Calculated properties

- amorphous 1:4:1 indium-gallium-zinc oxide, O atom (bonded to 1 In, 1 Ga and 1 Zn; 3.51 Å from the defect) at an O vacancy holding one H (charge -1; as H on metal; the missing O was bonded to 1 In and 2 Ga; nearest metals In at 1.8 Å, Ga at 1.8 Å, Ga at 2.4 Å, Ga at 3.2 Å and Ga at 3.3 Å): LAK on r²SCAN geometries (remark: such values missed their lab check; a learned potential made the glass; metals trap two of the electrons, and in HSE06 such forms are almost never as stable as charge +1) quadrupole coupling C_Q of ¹⁷O -3.62 MHz
- antipolar orthorhombic (Pbca) Hf0.5Zr0.5O2 co-doped with 6.25 cat.% Y and 6.25 cat.% P, stress-free, one quasi-random Hf14Zr14Y2P2O64 cell: LDA (remark: not checked against measurements) shortest edge of the pseudocubic cell 5.016 Å, middle edge of the pseudocubic cell 5.045 Å, longest edge of the pseudocubic cell 5.183 Å
- rearranged form of bare monoclinic HfO2(001), then modified (O replaced by 2 Cl: 0.9 per nm²), recoil ejection of Cl from the surface, kick along the outward normal to the Cl atom, which has 1 Cl-Hf bond to the surface and is outermost, 1.06 nm² cell at 0 K: r²SCAN molecular dynamics (remark: not checked against measurements; the fragment may still share charge with the slab where its flight was stopped) outward kinetic energy left to the Cl once it has escaped (estimated after a recoil of 6.837 eV) 0.34 eV
- wurtzite AlN (space group P63mc), Ga on Al's site next to Ge on Al's site, charge 0, spin 1/2, about Cs symmetry, nucleus: Al with 4 N at 1.86 to 1.90 Å, 3.16 Å from the atom with the most spin, mean of 2 alike: HSE06 (remark: this charge is never the stable one; rough, as it's sensitive to the k-mesh; the isotropic part lacks core polarization) isotropic ²⁷Al hyperfine coupling a 13.3 MHz, axial ²⁷Al hyperfine coupling b (A∥ = a + 2b) 1.38 MHz
- aqueous conversion of [Hf(C2H4NO2)(C2H5NO2)(OH)(H2O)3]²⁺ (pentagonal bipyramidal, singlet, ligand bound by 1 amine N and 2 carboxyl O, protonated at amine N) to [Hf(C2H4NO2)(C2H5NO2)(OH)(H2O)4]²⁺ (dodecahedral, singlet, ligand bound by 1 amine N and 2 carboxyl O, protonated at amine N), balanced by liquid water; ligand, in any protonation state: glycinate: ωB97M-V/SMD//B3LYP-D4 with 12 explicit outer waters and a learned potential's vibrations (remark: not checked against measurements; unsure by about 10 kJ/mol) standard Gibbs energy change at 25 °C 29.0 kJ/mol
- amorphous In-Zn oxide (In:Zn = 1:2), Zn atom (bonded to 4 O and 1 H; to 4 O without the defect; 1.93 Å from the defect) at interstitial H (charge -1; as H on metal; nearest metals Zn at 1.9 Å, In at 1.9 Å, Zn at 1.9 Å, Zn at 3.2 Å and Zn at 3.2 Å): r²SCAN (remark: such values missed their lab check; a learned potential made the glass; usually not the lowest form at this charge; includes a lasting rearrangement of the glass; the sign means little, as η is near 1) quadrupole coupling C_Q of ⁶⁷Zn 30.9 MHz, field-gradient asymmetry η 0.91
- bilayer of GaSe-type GaInS2 (S-Ga-In-S from the bottom) on ZrS2 in AbC AbbA stacking, sites lettered from the bottom, anions in capitals, strained to a common lattice: optB86b-vdW (remark: not checked against measurements) valence band maximum relative to the vacuum above -6.661 eV, conduction band minimum relative to the vacuum above -5.792 eV
- gaseous CoCp(CNMe), name: (cyclopentadienyl)(methyl isocyanide)cobalt: G0W0@ωB97X-D3(BJ)//ωB97X-D3(BJ) (remark: not checked against measurements) binding energy of occupied level 19 (counted from the highest, with levels of like energy grouped) 16.6 eV, binding energy of occupied level 20 (counted from the highest, with levels of like energy grouped) 17.2 eV, binding energy of occupied level 21 (counted from the highest, with levels of like energy grouped) 18.7 eV, binding energy of occupied level 22 (counted from the highest, with levels of like energy grouped) 21.7 eV, binding energy of occupied level 23 (counted from the highest, with levels of like energy grouped) 25.1 eV, binding energy of occupied level 24 (counted from the highest, with levels of like energy grouped) 26.1 eV
- β-Si3N4(0001) with 6.0 NH2 and 6.0 NH per nm², band of the Si-N stretch of NH2 bonded to Hf and Si (the lower in wavenumber of 2 such; one mode per cell) at the reacting site after the step N-H* + N-HfCl3* → (N)2HfCl2* + HCl (earlier: HfCl4 binds at N-H and loses Cl as HCl), 1.5 nm² cell: r²SCAN+rVV10 (remark: not checked against measurements; the product may have lower forms; less sure, as it couples to atoms that were held) infrared intensity (per cell, field normal to the surface) 6.8 km/mol
- Cu2Al3 (space group P-3m1), interstitial O next to a vacancy of Al, vacancy on the 1a Al site: r²SCAN (remark: not checked against measurements; a lower pair with a displaced host atom isn't counted; only metastable, as the same atoms are lower as a pair) formation energy relative to that of O's most stable site (extreme Cu-rich limit, where a native defect costs no energy) 1.26 eV, formation energy relative to that of O's most stable site (extreme Al-rich limit, where a native defect costs no energy) 1.89 eV, formation energy relative to that of O's most stable site (chemical potentials midway between their two extremes) 1.50 eV
- Cu (space group Fm-3m), Rh-H pair (Rh on Cu's site and interstitial H), 108-site supercell, 1.73 Å apart, sharing 4 host neighbours, H beside 5 Cu: r²SCAN (remark: not checked against measurements) binding energy (positive if they attract) 0.213 eV
- CoSi (cobalt monosilicide) (space group P213), Br_i, most stable site, Br next to 3 Co and 3 Si, host Co displaced off the lattice sites, Br taken from Br2 gas: RPBE on rescaled r²SCAN geometries (remark: not checked against measurements; the small cell strains the interstitial, raising its energy) solution energy (without zero-point energy) 10.26 eV, solution energy (with zero-point energy from r2SCAN) 10.29 eV